DFT results

* NbB2 (niobium diboride) (space group #191), hafnium atom occupying a niobium lattice site (Hf_Nb): PBEsol on r2SCAN geometries (remark: not checked against measurements) dissolution energy of Hf with elemental bulk Hf and Nb as reference states -0.86 eV
* Ti2AlN (space group #194), rhodium atom occupying an aluminum lattice site (Rh_Al): RPBE on r2SCAN geometries (remark: not checked against measurements) dissolution energy of Rh with elemental bulk Rh and Al as reference states -0.09 eV